Computed values

crystal  symmetry  method  formation energy per atom [eV per atom]
YRu₂Cu₃  #191  r2SCAN  0.00